| compound | space group | method | result |
|---|---|---|---|
| CuMg2O3 | C2/m | DFT-r2SCAN | second-order elastic constant C44 107 GPa; second-order elastic constant C55 84.8 GPa; second-order elastic constant C66 137 GPa; second-order elastic constant C15 -38.3 GPa; second-order elastic constant C25 -11.5 GPa; second-order elastic constant C35 -52.9 GPa |
| CaGa2Se2S2 | Cccm | DFT-r2SCAN | second-order elastic constant C44 3.1 GPa; second-order elastic constant C55 17.6 GPa; second-order elastic constant C66 27.9 GPa |
| LiEu2Fe2N3 | C2/c | DFT-r2SCAN | second-order elastic constant C11 142 GPa; second-order elastic constant C12 44.9 GPa; second-order elastic constant C13 69.6 GPa; second-order elastic constant C22 185 GPa; second-order elastic constant C23 42.4 GPa; second-order elastic constant C33 133 GPa |
| Sc3CoNi8 | R3m | DFT-r2SCAN | second-order elastic constant C11 275 GPa; second-order elastic constant C12 112 GPa; second-order elastic constant C13 98.8 GPa; second-order elastic constant C33 279 GPa; second-order elastic constant C44 68.1 GPa; second-order elastic constant C14 -15.5 GPa |